Simulation summary

RPBE//rev-vdW-DF2 run on reaction Ir(MeCp)(cod)* + O* → Ir(cyclo[CCH2CH2CHCHCH2CH2CH])(MeCp)* + OH* on Ir(211) precovered with 7.7 O per nm², 1.82 nm² cell, cod: 1,5-cyclooctadiene (remark: it binds differently on the clean surface; the clean surface's cell may differ in width) finished: energy of the transition state less that on the clean surface, both relative to the gas = 1.42 eV
rev-vdW-DF2 run on β-Si3N4(0001) with 6.0 NH2/nm² and 6.0 NH/nm², band of the Si-N stretch of NH2 bonded to Si (mixed with the motion of the slab's own bonds; 5 modes per cell) at the reacting site before the step N-H* + Hf(NMe2)4 → N-Hf(NMe2)3* + HNMe2, cell covering 1.5 square nanometres finished: mean length of the stretching bonds = 1.741 Å
DFT (r2SCAN) run on amorphous mixed oxide of indium, gallium and zinc in the atomic proportions 4:2:3, Ga atom (bonded to 4 O and 1 H; to 4 O without the defect; 1.76 Å from the defect) at an O vacancy with one H 3.7 Å away (charge -1; as H on metal; the missing O was bonded to 1 In, 1 Ga and 2 Zn; the metals nearest to the vacant site are Zn at 1.6 Å, In at 2.0 Å, In at 2.2 Å, Zn at 2.3 Å and Ga at 3.0 Å) (remark: such values missed their lab check; a learned potential made the glass; it may ionize in a larger cell; metals trap two of the electrons, and in HSE06 such forms are almost never as stable as charge +1) finished: quadrupole coupling C_Q of ⁷¹Ga = 9.7 MHz, field-gradient asymmetry η = 0.44
HSE06//r²SCAN+rVV10 run on AlN(10-10) carrying 6.5 × 10¹⁴ HCl cm⁻² on a termination of one OH per top Al and one H per top N, simulation cell with a 0.93 nm² cross-section parallel to the surface (remark: a rebuilt layer, which a real surface needn't reach; the starting surface has a lower form) finished: highest occupied level of the slab's upper half (relative to vacuum) = -6.21 eV, lowest unoccupied level of the slab's upper half (relative to vacuum) = -1.03 eV
RPBE on rescaled r²SCAN geometries run on Ti2N [P42/mnm], I_i, most stable site, I next to 8 Ti and 3 N, host Ti/N displaced off the lattice sites, I taken from I2 gas (remark: not checked against measurements; the lowest interstitial has a host atom off its site, which may take a high barrier to reach; in the undisturbed crystal it would dissolve less, bind to vacancies more strongly and perhaps move faster; the small cell strains the interstitial, raising its energy) finished: solution energy (without zero-point energy) = 6.96 eV, solution energy (with zero-point energy from r2SCAN) = 6.99 eV
PBEsol on r²SCAN geometries run on amorphous Si3N4 with one added Hf atom, q = 0, mean over supercells (remark: not checked against measurements; a learned potential made the glass; the guest binds to a flaw of the glass in some cells; a lower path may be missing) finished: barrier to migrate 10 Å from its lowest site = 5.48 eV
r²SCAN on HSE06 geometries run on monoclinic HfO2 [P21/c], Lu_Hf, spin-1/2 center with charge 0 and roughly C1 symmetry (remark: a lower, rearranged state exists) finished: net spin on all the Hf atoms = -0.04 electrons, net spin on all the Lu atoms = 0.01 electrons, net spin on all the O atoms = 1.03 electrons
ωB97M-V//r²SCAN+rVV10 run on MoO2Cl2 adsorbed on fluorinated rutile GeO2(110), with 5.6 terminal F and 5.6 bridging F per nm², coverage 0.93 per nm², intact (remark: not checked against measurements; depends on the slab's thickness; at best metastable, as a reacted form is lower in r2SCAN+rVV10) finished: adsorption energy (negative if bound) = -0.51 eV
rev-vdW-DF2 run on clean β-Mo2N-structure W2N(001), tetragonal phase, ordered monolayer of the carboxylic acid C9H18O2 (R-COOH → RCOO* + ½ H2, R = octyl) (remark: this kind of calculation missed its lab check) finished: packing density with the lowest energy per molecule (out of 3.64 and 5.46) = 5.46 molecules/nm²
ωB97X-D3(BJ) run on gaseous InCl2(hmds), name: (bis(trimethylsilyl)amido)dichloroindium finished: In-Cl distance (center to ligand) = 2.308 Å, In-N distance = 2.002 Å, Cl-In-Cl angle = 115 degrees, Cl-In-N angle = 123 degrees
r²SCAN on r²SCAN+rVV10 geometries run on hydroxyl-terminated wurtzite ZnO(0001) with bridging OH at a surface density of 5.6 nm⁻², surface O atom (bonded to H and Zn, and to C of the adsorbate; donating an H bond to O; 0.6 Å above the adsorbate-free surface's top heavy atom) beside intact adsorbed HCOOH, areal coverage of 0.92 per square nanometer (remark: the slab has an unscreened polarization field; at best metastable, as a reacted form is lower; a bond of the surface opens) finished: Bader charge of O (ground state) = -1.21 e, Bader charge of O (with the core hole, counting its charge) = -0.76 e
DFT (r2SCAN) run on amorphous In-Ga-Zn oxide (In:Ga:Zn = 2:1:2), O atom (neighbours Ga at 1.95 Å (which has 4 O), Ga at 1.99 Å (4 O), Zn at 2.11 Å (5 O), In at 2.33 Å (5 O); 1.64 Å from the defect) at an O vacancy (charge +2; the missing O was bonded to 2 In, 1 Ga and 1 Zn; nearest metals Ga at 1.6 Å, Zn at 1.9 Å, In at 2.5 Å, In at 2.7 Å and In at 3.3 Å) (remark: such values missed their lab check; a learned potential made the glass; includes a lasting rearrangement of the glass) finished: quadrupole coupling C_Q of ¹⁷O = -5.30 MHz, field-gradient asymmetry η = 0.55
DFT (r2SCAN) run on low-density amorphous structure of InGaZnO4 at 5.24 grams per cubic centimetre, H atom (neighbours Zn at 1.54 Å (which has 3 O); nearest O at 2.44 and 2.61 Å) at an O vacancy with one H 2.5 Å away (charge -1; as H on metal; the missing O was bonded to 2 In and 2 Zn; the metals nearest to the vacant site are In at 1.7 Å, Zn at 1.8 Å, In at 2.1 Å, Zn at 2.3 Å and Ga at 3.4 Å) (remark: such values missed their lab check, which had only other elements; a learned potential made the glass; it may ionize in a larger cell; metals trap two of the electrons, and in HSE06 such forms are almost never as stable as charge +1) finished: quadrupole coupling C_Q of ²H = 0.072 MHz, field-gradient asymmetry η = 0.04
HSE06 on r²SCAN geometries run on amorphous mixed oxide of indium, gallium and zinc in the atomic proportions 2:1:3, In atom (bonded to 5 O at 2.05 to 2.20 Å), no defects, quench #6 (remark: such values missed their lab check, which had only other elements; a learned potential made the glass) finished: quadrupole coupling C_Q of ¹¹⁵In = 216 MHz
r²SCAN on r²SCAN+rVV10 geometries run on amorphous-phase SrTiO3, reaction Sr-O + NH3 → Sr-NH2 + H-O of one molecule with one Sr-O bond, at the bond giving the lowest saddle point located (remark: barely checked against measurements; a learned potential made the glass; probably about 0.2 eV too low, to judge by coupled cluster on molecules; the search is unsure in glasses with a metal; the attacked bond doesn't fully break) finished: activation barrier (from the molecule's lowest state beside the bond) = 0.54 eV
DFT (PBEsol) run on Ta diffusion along the Σ3 (111)[1-10] symmetric tilt grain boundary in fcc Cu (remark: the same calculation in r2SCAN missed its lab check) finished: energy of the substitutional Ta above the most stable state of Ta there = 0.00 eV, energy of the pair of substitutional Ta and a vacancy on Cu sites above the most stable state of Ta there = 1.17 eV